Calculated properties

In₂Ga₃AlP₆ (P3m1), neutral In-on-P antisite defect (In_P) (site 5 of 6), 36-atom supercell, elemental reference states; PBEsol; formation energy 3.60 eV
GaAl₇N₆P₂ (P1), neutral native Al interstitial (Alᵢ), 32-atom supercell, elemental reference states; r²SCAN (remark: doubtful: it includes the strain energy of another functional's geometry); formation energy 3.10 eV
ZrTi₃O₈ (Pm), neutral O vacancy (V_O) (site 5 of 8), 24-atom supercell, elemental reference states; PBEsol; formation energy 5.77 eV
ZnSiO₃ (Cm), neutral Zn vacancy (V_Zn) (4-fold site), 40-atom supercell, elemental reference states; MACE-MPA-0 (machine-learned potential) (remark: doubtful: the cells may differ in a second way, such as a distortion that only some of them made, so their differences needn't come from the stated change); formation energy 2.84 eV
tetragonal Zn₃P₂, neutral P vacancy (V_P) (site 3 of 3), 40-atom simulation cell, P-rich chemical potentials; r²SCAN (remark: doubtful: it includes the strain energy of another functional's geometry); formation energy 3.02 eV
TiCuAl₄ (I4̄m2), neutral N interstitial (Nᵢ), 24-atom supercell, elemental reference states; PET-OMat-S (machine-learned potential); formation energy -0.36 eV
PbSnSSe (R3m), neutral native Se interstitial (Seᵢ), 28-atom supercell, elemental reference states; AM05 (remark: doubtful: it includes the strain energy of another functional's geometry); formation energy 1.18 eV
PtSTe (P3m1), neutral Pt-on-S antisite, 27-atom cell, from the pure elements; SevenNet-0 (machine-learned potential) (remark: doubtful: it includes the strain energy of another functional's geometry); formation energy -0.29 eV
Ga₄Al₂N₃P₃ (P3m1), neutral N vacancy (V_N) (site 1 of 3), 36-atom supercell, elemental reference states; PBEsol; formation energy 1.99 eV
Cd2AsP3 (C2), neutral As vacancy, 24-atom cell, from the pure elements; PET-MAD-S 1.6 (machine-learned potential); formation energy 1.74 eV
HfZrO₄ (P2₁), neutral Hf vacancy (V_Hf), 24-atom supercell, elemental reference states; PBEsol; formation energy 17.01 eV
half-Heusler ZrPdSn, neutral Sn vacancy (V_Sn), 24-atom supercell, elemental reference states; LAK (remark: doubtful: it includes the strain energy of another functional's geometry); formation energy 3.81 eV